First-principles data

With WC, we obtain for a N substitutional on O (N_O) in tetragonal AgCd2GaO4 [I-42m, no. 121] (1 in 16) a DOS within ~0.4 eV of EF of 0.267 states/eV per atom.

Calculations on a Ru substitutional on Al (Ru_Al) (site 2 of 3) in hexagonal MoAl5 [P6_322, no. 182] (1 in 40) with N12 yield a DOS within ~0.4 eV of EF of 0.278 states/eV per atom.

Calculations on an As substitutional on S (As_S) (site 3 of 3) in monoclinic Ti2Pt2S3Se5 [Pm, no. 6] (1 in 6) with r²SCAN+D3(BJ) yield a DOS within ~0.4 eV of EF of 0.329 states/eV per atom.

Calculations on a Mo substitutional on Au (Mo_Au) in β-Ti3Au [Pm-3n, no. 223] (12.5% Mo) with HSE12s yield a DOS within ~0.4 eV of EF of 0.837 states/eV per atom.

With HSE06 hybrid DFT, we obtain for NbIn [I4/mmm] (remark: doubtful: the cell's symmetry or starting geometry may have kept it from a lower structure) a DOS within ~0.4 eV of EF of 0.510 states/eV per atom.

With SOGGA, we obtain for a neutral Rh-site vacancy (V_Rh) (12-fold site) in hexagonal BaRh6Ge4 [P-6m2, no. 187] (33-atom cell) a DOS within ~0.4 eV of EF of 0.424 states/eV per atom.

Calculations on tetragonal W4Mo [I4/m, no. 87] with DFT-LDA yield a DOS within ~0.4 eV of EF of 0.549 states/eV per atom.

Calculations on Pb substituting for Ga in Ta4GaP [P4/mcc] (1 in 4) with GGA-PBEsol yield a DOS within ~0.4 eV of EF of 0.534 states/eV per atom.